- rhombohedral Cu₂In₂SbSn in #160: HSE06 hybrid DFT (remark: doubtful) density of states N(E) averaged over approximately EF ± 0.2 eV 0.325 states/eV per atom
- monoclinic MoO₈SrV₂ in #12: r2SCAN meta-GGA d_min(Mo–first shell) 1.973 Å, distance from Mo to its farthest first-shell neighbor 1.973 Å
- C12H24N2S2 in P-1, at 1.5 GPa: r2SCAN+D3(BJ) cell parameter a 4.366 Å, unit-cell parameter b 5.883 Å, unit-cell edge length c 13.58 Å, crystal density 1.362 g/cm3, average nearest-neighbour interatomic distance 1.124 Å, d_min(S–first shell) 1.668 Å
- MgGa2Se3Te in P1, P1 order with 50% unlike pairs: PET-OMat-S (machine-learned potential) atomic volume 28.2 Å³/atom
- monoclinic CaNbO₆V in #8, +4.5% [010]/[100] shear strain: HSE06 hybrid DFT computed minimum direct band gap 4.057 eV, median ħω of optical transitions 8.124 eV
- hexagonal Ga₂La in #191, ε_[1-100] = +2%, uniaxial: HSE06 hybrid DFT frequency of the lowest Γ-point optical mode (negative values denote imaginary frequencies) 60.83 cm-1
- orthorhombic Ni₂Sc₂Zn in #71, -0.75% biaxial strain parallel to (010): PET-OMAD-S (machine-learned potential) elastic strain energy 0.916 meV atom⁻¹, mean in-plane stress (negative in compression) -1.281 GPa
- trigonal Al₄BaO₈Sr in #162: rigid-ion Morse (force field) modulus of rigidity (Hill average) 45.54 GPa, Young's modulus (Voigt–Reuss–Hill average) 118.2 GPa, elastic stiffness c11 187.7 GPa, elastic stiffness c12 99.78 GPa, elastic stiffness c13 57.74 GPa, elastic stiffness c33 115.3 GPa
- monoclinic PdS₄Si in #10: PET-OMAD-S (machine-learned potential) (remark: doubtful: it includes the strain energy of another functional's geometry) enthalpy of formation -0.48 eV atom⁻¹
- orthorhombic Fe₅SiZn₂ in #65: PBEsol+DMFT (remark: not the ground state) computed band gap 0.00 eV
- tetragonal Al₆CrHf in #123: r2SCAN meta-GGA (remark: doubtful) atomic volume 15.8 Å³/atom
- orthorhombic GePtS in #29: r2SCAN meta-GGA computed band gap 1.02 eV
- tetragonal Ga₁₀La₂Pt in #139: MACE-MPA-0 (machine-learned potential) atomic volume 20.2 Å³/atom
- trigonal Bi₂Pb₂Se₅ in #164: r2SCAN+rVV10 computed band gap 0.00 eV
- HfTiO4 in P-421m: GGA-PBEsol cell parameter a 4.703 Å, unit-cell edge length c 6.149 Å, crystal density 7.088 g/cm3, average nearest-neighbour interatomic distance 1.969 Å, d_min(Ti–first shell) 1.941 Å, distance from Ti to its farthest first-shell neighbor 2.004 Å; vs observed: HfTiO4 (Pbcn): density 7.21 g/cm³
- monoclinic C₂H₆Hg₂O₆Se₂ in #15, at 6 gigapascals: r2SCAN+D4 atomic volume 10.8 Å³/atom
- triclinic ordered Zr₀.₅Ti₁.₅B in #2: r2SCAN meta-GGA crystal density 5.079 g/cm3, average nearest-neighbour interatomic distance 2.189 Å, cell parameter a 5.527 Å, unit-cell parameter b 5.527 Å, unit-cell edge length c 6.225 Å
- rhombohedral CoIr₂Pd₃ in #155: HSE06 hybrid DFT (remark: doubtful: the cell isn't fully relaxed) atomic volume 14.4 Å³/atom
- orthorhombic As₄Ba₃Bi in #71, ε_[001] = +1.5%, uniaxial: r2SCAN+SOC (remark: doubtful) density of states N(E) averaged over approximately EF ± 0.2 eV 0.372 states/eV per atom
- Sc2In3AlN6 in P3m1, +2.4% biaxial strain in the (0001) plane: r2SCAN meta-GGA atomic volume 12.0 Å³/atom
- rhombohedral C₄VWZr₂ in #166: r2SCAN meta-GGA optical reflectance for 589 nm light 46.31 %, RI at 589 nm 3.015, 589 nm extinction coefficient 2.519, RI at 193 nm 2.188, 193 nm extinction coefficient 2.219
- tetragonal RhV in #123, +3.38% [110]/[001] shear strain: HSE06 hybrid DFT computed band gap 0.00 eV
- rhombohedral Cd₄MgS₃Se₂ in #160: SCAN+rVV10 atomic volume 25.8 Å³/atom
- tetragonal Ru₈Ti in #139: PET-MAD-S 1.6 (machine-learned potential) bulk modulus B0 244 GPa